Calculated properties

Task: estimate the r2SCAN meta-GGA result for Ca2GaRhO5 in Cmc21.
Answer: max. phonon frequency 700 cm^-1, frequency of the uppermost LO branch as q → 0 700 cm^-1, first moment of the normalized phonon density of states 346 cm^-1, Debye temp. (from avg. phonon frequency) 664 K, width of the largest phonon bandgap 0 cm^-1 and zero-point energy 64.3 meV per atom

Q: What does r2SCAN meta-GGA give for Sr₃B₂N₄ in No. 221?
A: The max. phonon frequency is 1795 cm^-1, the frequency of the uppermost LO branch as q → 0 is 1764 cm^-1, the first moment of the normalized phonon density of states is 421 cm^-1, the Debye temp. (from avg. phonon frequency) is 808 K, the width of the largest phonon bandgap is 602 cm^-1 and the zero-point energy is 78.3 meV per atom.

Task: estimate the r2SCAN meta-GGA result for L12 ErPt₃.
Answer: max. phonon frequency 168 cm^-1, first moment of the normalized phonon density of states 116 cm^-1, Debye temp. (from avg. phonon frequency) 222 K, width of the largest phonon bandgap 0 cm^-1, zero-point energy 21.6 meV per atom and constant-volume specific heat capacity at 298 K 0.129 J/g·K

Task: estimate the r²SCAN+U result for TiGeMoO₆ in No. 163.
Answer: max. phonon frequency 763 cm^-1, first moment of the normalized phonon density of states 394 cm^-1, Debye temp. (from avg. phonon frequency) 755 K, width of the largest phonon bandgap 30 cm^-1, zero-point energy 73.2 meV per atom and constant-volume specific heat capacity at 298 K 0.527 J/g·K